Mg3Ga [R-3m, #166] was studied in hybrid DFT (HSE06) (remark: doubtful: it includes the strain energy of another functional's geometry), where its enthalpy of formation equals -0.1 eV per atom. Within DFT (r2SCAN), La2Ni2Sn [P4/mbm, #127] is found to have a lattice parameter along the a axis of 7.587 Å, a lattice parameter c of 3.896 Å, a mass density of 7.610 g/cm^3, an average distance from each atom to its closest neighbor of 2.784 Å and a mean interatomic distance between lanthanum and its 6 nearest neighbouring atoms of 2.985 Å. The (100) surface plane of Pt8PdCu2 [C2/m, #12] (d_slab = 13.4 Å) was studied in PET-OMAD-S (machine-learned potential), where its surface energy σ equals 2.0 J/m^2. Within DFT-PBEsol, BaCaMgZn [F-43m] is found to have a density of states within about 0.4 eV of the Fermi energy of 0.836 states/eV per atom. The (100) surface plane of HfCo2Ga5 [I4/mmm, #139] (d_slab = 5.9 Å) was studied in DFT-PBEsol, where its density of states within about 0.2 eV of the Fermi energy equals 0.824 states/eV per atom and its maximum local spin moment equals 0.494 μB. Within r2SCAN+rVV10, the (100) surface plane of TaCo2Al5 [I4/mmm, #139] (d_slab = 9.7 Å) is found to have a work function of 4.7 eV. Within WC, the (11-20) surface plane of Ag2CuAl2 [R3m, #160] (d_slab = 8.6 Å) is found to have a work function of 4.0 eV. A substitutional C impurity at the B site (3-fold site) in Ti3B4 [C2/m, #12] (1 in every 20 substituted) was studied in r2SCAN+rVV10 (remark: doubtful: it includes the strain energy of another functional's geometry), where its substitutional energy equals 0.8 eV. A substitutional Sb impurity at the Sn site in La5AuSn2 [Pbam, #55] (12.5% Sb doping) was studied in WC, where its density of states within about 0.4 eV of the Fermi energy equals 1.076 states/eV per atom. Within PBEsol+DMFT, Cs2SrMnBr6 [P-3m1, #164] is found to have a largest long-lived d-shell local moment in the paramagnetic state of 4.872 μB and a largest equal-time local magnetic moment of any d shell of 4.885 μB. Ba4Li3AgCu4As8 [I-42m, #121] was studied in DFT (r2SCAN), where its density of states within about 0.4 eV of the Fermi energy equals 0.378 states/eV per atom and its mixing energy relative to BaAgCuAs2 and BaLiCuAs2 in the P4/nmm structure equals -6.453 meV atom⁻¹. Within SevenNet-0 (machine-learned potential), Cd6SnSi5P9As3 [P1, #1] (intermediate pair configuration) is found to have an energy of the pair relative to the two isolated defects of -0.051 eV.